Calculated properties

CaGaGeH (P3m1, no. 156) by LDA → formation enthalpy -0.5 eV per atom
Cu₃LaAl₂O₆ (C2/m, no. 12) by revPBE (remark: doubtful: it includes the strain energy of another functional's geometry) → formation enthalpy -1.8 eV per atom
TiAl2Ru3 (P4/mmm) by GGA-PBE (remark: doubtful: it includes the strain energy of another functional's geometry) → formation enthalpy -0.7 eV per atom
Nowotny–Juza lithium zinc phosphide by GGA-PBEsol → formation enthalpy -0.6 eV per atom
Pd₂CuIn (P6̄m2, no. 187) by GGA-PBE (remark: doubtful: it includes the strain energy of another functional's geometry) → formation enthalpy -0.1 eV per atom
Y₄AsP₃ (Pm3̄m, no. 221) by PET-OMAD-S (machine-learned potential) → formation enthalpy -1.7 eV per atom
CsAu₃Se₂ (P3̄m1, no. 164) by SCAN → formation enthalpy -0.6 eV per atom
BaAlGe (P6̄m2, no. 187) by PET-OMAD-S (machine-learned potential) → formation enthalpy -0.5 eV per atom